Task: estimate the r2SCAN result for PbCuO2Cl (#63).
Answer: E(VB) − E(VB−1) 0.47 eV

Q: What does r²SCAN+rVV10 give for Sr3GaSb3 (#64)?
A: The E(VB) − E(VB−1) is 0.00 eV.

Q: What does r²SCAN+rVV10 give for Cs2KYBr6 (#14)?
A: The E(VB) − E(VB−1) is 0.00 eV.

Task: estimate the r²SCAN+rVV10 result for Sr4P2Se (#227).
Answer: E(VB) − E(VB−1) 0.00 eV

Q: What does r²SCAN+rVV10 give for Mg2SnSe4 (Pnma)?
A: The E(VB) − E(VB−1) is 0.00 eV.

Task: estimate the r²SCAN+rVV10 result for C6H4BrNO2 (#14).
Answer: E(VB) − E(VB−1) 0.00 eV

Q: What does r²SCAN+rVV10 give for SrAs (Pbca)?
A: The E(VB) − E(VB−1) is 0.00 eV.

Q: What does r2SCAN give for RbAs2F7 (#1)?
A: The E(VB) − E(VB−1) is 0.54 eV.